First-principles data

- MgZn4SSe4 [Imm2]: PBE+D3(BJ) effective mass of electrons 0.12 m_e
- Zr3Ge3N8 [R3], -1% biaxial strain in the (0001) plane: DFT (r2SCAN) (remark: doubtful) effective mass of electrons 1.80 m_e
- KBiHf2O6 [Pmm2]: r²SCAN+rVV10 effective mass of electrons 1.21 m_e
- calcite-type GaBO3 [R-3c]: DFT (PBEsol) effective mass of electrons 0.57 m_e